Task: estimate the r2SCAN+rVV10 result for (La, Al) co-substituted perovskite BaTiO$_{3}$ (3 La on Ba sites and 3 Al on Ti sites per 8 formula units) (SQS, no configurational averaging, zero stress, space group: Cm) (remark: not checked against measurements).
Answer: mean bond distance around Al 1.953 Å, shortest bond distance involving aluminum 1.922 Å, effective coordination number (ECN) of aluminum 6, max. Al displacement from ideal site 0.02 Å and max. O displacement from ideal site 0.12 Å